Computed values

LDA run on tetragonal CrMn2Ni (#123), uniaxial [100] strain of +1.5%, laterally clamped (remark: doubtful) finished: magnetic moment = 1.14 μB per atom
r²SCAN run on tetragonal MnCoAl4 (#123) finished: magnetic moment = 0.25 μB per atom
GGA-PBEsol run on B2 CoFe (#221) finished: magnetic moment = 2.21 μB per atom; vs experiment: saturation moment per atom 2.5 μB (ordered CsCl type, 298 K, atomically ordered, approximate value)
r²SCAN-L run on tetragonal TiCo2Al2 (#139) finished: magnetic moment = 0.55 μB per atom
LDA run on WCo2Ni (P4/mmm), on the lattice of TiCo2Ni finished: magnetic moment = 0.00 μB per atom
LAK run on L12 TiCo3 (#221) (remark: doubtful) finished: magnetic moment = 0.71 μB per atom
HSE run on ScFeAu4 (P4/mmm) (remark: doubtful: the run may have ended in a false, metastable or unconverged electronic or spin state) finished: magnetic moment = 0.59 μB per atom
r²SCAN+SOC run on B2 NiMn (#221), uniaxial [001] strain of +4.5%, laterally clamped finished: magnetic moment = 2.40 μB per atom